Calculations on the P(Te) defect in AgGaSeTe [I2₁2₁2₁] (1 in every 8 substituted) with r2SCAN+D3(BJ)-ATM yield a calculated largest energy gap near the Fermi level of 0.853 eV and a calculated energy of the lowest unoccupied state relative to the highest occupied state of 0.000 eV.
Calculations on a RbK₂OsO₄(100) slab [I4̄m2] (film 12.7 angstroms in thickness) with r2SCAN+rVV10 yield a net magnetic moment μ of 0.12 μB per atom.
With r2SCAN+SOC, we obtain for Sc substituting for Hf (14-fold site) in Hf2NiCu3Al2 [P3m1] (1 in 8) (remark: doubtful: it includes the strain energy of another functional's geometry) a ΔE_sub of -0.10 eV.
With r2SCAN+D3(BJ), we obtain for NbW₃S₇Se [P3m1] an a-axis lattice constant of 3.224 angstrom and a lattice constant c of 24.72 angstrom.
With MS-B86bl, we obtain for the (010) surface of Zr2TiIr2In3 [Amm2] (19.3 Å film) (remark: doubtful: it includes the strain energy of another functional's geometry) a surface energy of 1.84 J m-2.
Calculations on a TaV₃Ga₂C₂(112̄0) slab [P3m1] (film 4.4 angstroms in thickness) with HSE06 hybrid DFT (remark: doubtful: it includes the strain energy of another functional's geometry) yield a surface energy of 2.56 J m-2.
Calculations on CaSc₂Pt₃ [P4/mmm] with HISS yield a D(E) averaged from about 0.2 eV below to about 0.2 eV above E_F of 0.445 states/eV per atom.
With HSE06 hybrid DFT, we obtain for Nb substituting for Hf (next to 3 C and 3 N) in Hf2ZrC2N [P3m1] (1 in 8) a D(E) averaged from about 0.4 eV below to about 0.4 eV above E_F of 0.164 states/eV per atom.
With r2SCAN+D4, we obtain for an Ag₅Cu₂(100) slab [C2/m] (film 14.2 angstroms in thickness) a work function Φ of 4.25 eV.
With r2SCAN meta-GGA, we obtain for WRu₃Ge₄ [R3] an atomic volume of 14.6 Å3/atom.
With r2SCAN+D3(BJ)-ATM+SOC, we obtain for a Sc₂In₃N₅(112̄0) slab [R3m] (film 7.0 angstroms in thickness) an electron affinity χ of 3.40 eV.
With DFT (PBEsol), we obtain for a (110)-oriented slab of HgTl (roughly 11 Å in thickness, outermost Hg sites occupied by Mg) a work function Φ of 3.74 eV.
Calculations on KLiMgO2 [C2/m] with HSE06 hybrid DFT yield a calculated largest energy gap near the Fermi level of 5.088 eV and a calculated energy of the lowest unoccupied state relative to the highest occupied state of 5.088 eV.
With MACE-MPA-0 (machine-learned potential), we obtain for a K₂TeBr₄I₂(001) slab [C2/m] (film 12.9 angstroms in thickness) a surface energy of 0.04 J m-2.
Calculations on a freestanding sheet of As₂OS₂ [P1] (1 layer thick) with r2SCAN+rVV10 yield an E_f of -0.46 eV per atom.
Calculations on the Si(Ge) defect in BaAuAl₂Ge [I4mm] (1 in every 5 substituted) with r2SCAN meta-GGA yield a D(E) averaged from about 0.4 eV below to about 0.4 eV above E_F of 0.301 states/eV per atom.
With r2SCAN meta-GGA, we obtain for the La(Ta) defect in Ta₂GaC MAX phase (1 in every 16 substituted) a D(E) averaged from about 0.4 eV below to about 0.4 eV above E_F of 0.355 states/eV per atom.
With PBEsol+DMFT, we obtain for V₄PS₈ [F4̄3m] a maximum dynamically screened moment of a d shell in the paramagnetic state of 0.562 Bohr magnetons and a largest instantaneous d-shell magnetic moment of 1.869 Bohr magnetons.
Calculations on a neutral He interstitial in NaAuSe2 [P21/c] (32-atom cell, from the pure elements) with TM (remark: doubtful: it includes the strain energy of another functional's geometry) yield a defect formation energy of 0.62 eV.
With DFT (PBEsol), we obtain for Cd₈SeTe₇ [R3m] an E_f of -0.40 eV per atom.
With vdW-DF-cx, we obtain for HfRhSi [Pnma] a D(E) averaged from about 0.4 eV below to about 0.4 eV above E_F of 0.611 states/eV per atom.
Calculations on the neutral V(As) defect in SrAuAs [P6₃/mmc] (periodic cell with 24 atoms) with r2SCAN meta-GGA (remark: doubtful) yield a cell spin magnetic moment of 0.334 Bohr magnetons and a largest atomic spin magnetic moment of 0.016 Bohr magnetons.
Calculations on α-PbO2-type GeO₂ with HSE06 hybrid DFT yield a photon energy at which the absorption coefficient reaches 10 μm⁻¹ of 6.231 eV, a 589 nm reflectivity of 10.08 %, a n at 589 nm of 1.931, an imaginary refractive index (589 nm) of 0.000, a n at 193 nm of 2.180 and an imaginary refractive index (193 nm) of 0.172. Experiment gives GeO2 (quartz, P3121) a refractive index of 1.735.
Calculations on the W(Bi) defect in GeBi₂Te₄ [R3̄m] (1 in every 8 substituted) with r2SCAN+rVV10 yield a ΔE_sub of 2.05 eV.
Calculations on a TiIr₈(110) slab [I4/mmm] (film 17.2 angstroms in thickness) with PET-OMat-S (machine-learned potential) yield a surface energy of 2.59 J m-2.
Calculations on the neutral V(Ca) defect (4-fold site) in Sr₂Ca₃Zn₂ [P1̄] (vs. pure elements, 35 atoms/cell) with r2SCAN+rVV10 (remark: doubtful: it includes the strain energy of another functional's geometry) yield a defect formation energy of 1.35 eV.
Calculations on a (100) film of BaZrN2 (about 10 Å thick, with Pb for the outermost Ba) with HSE06 hybrid DFT yield a calculated band gap E_g of 2.20 eV.
With r2SCAN+D3(BJ)-ATM, we obtain for a freestanding sheet of Re₂STe₃ [P1̄] (1 layer thick) a valence band maximum below the vacuum level of 5.00 eV.
With DFT (PBEsol), we obtain for the (010) surface of Pt2B [Fddd] (8.6 Å film) a work function Φ of 5.44 eV.
With HSE06 hybrid DFT, we obtain for the (110) surface of Fe4Rh5Zn [P4/mmm] (4.2 Å film) (remark: doubtful: it includes the strain energy of another functional's geometry) a surface energy of 2.10 J m-2.
With r2SCAN meta-GGA, we obtain for the Pb(Ag) defect in a sheet of AgAuCl₄ (1 in every 6 substituted) an a-axis lattice constant of 3.958 angstrom, a lattice constant b of 13.43 angstrom, a height difference Δz between the highest and lowest atoms of 3.976 angstrom, a mean distance between the dopant and its 4 nearest neighbours of 2.932 angstrom and a per-atom area change ΔA/A_0 of -2.131 %.
With MEAM (force field), we obtain for Mn₃FeNi₂ [P4/mmm] (remark: without LO-TO splitting) a highest Γ-point phonon frequency of 301 cm^-1.